Computed values

Hf1 Rh5 (space group Cmmm) (under biaxial strain of -0.5% in the (001) plane) was studied in HSE06 hybrid DFT, where its density of states within about 0.2 eV of the Fermi energy equals 0.700 states/eV per atom, its energy relative to the unstrained structure equals 0.908 meV/atom and its average in-plane normal stress (+ tensile, − compressive) equals -2.062 GPa.
Within SG4, Si1 V2 (space group I4/mcm) (constrained to the Ta2Si lattice) is found to have a density of states within about 0.2 eV of the Fermi energy of 1.207 states/eV per atom.
Within HSE06 hybrid DFT, Pd2 Pt1 Zn6 (space group C2/m) (under biaxial strain of -1.5% in the (001) plane) is found to have a density of states within about 0.2 eV of the Fermi energy of 0.218 states/eV per atom, an energy relative to the unstrained structure of 2.433 meV/atom and an average in-plane normal stress (+ tensile, − compressive) of -1.217 GPa.
Within vdW-DF2, C1 Cr2 Ni2 (space group R-3m) (constrained to the Cr2Rh2C lattice) is found to have a density of states within about 0.2 eV of the Fermi energy of 1.489 states/eV per atom, a spin polarisation in the vicinity of the Fermi level of -15.42 % and a largest local magnetic moment (spin contribution) of 0.418 Bohr magnetons.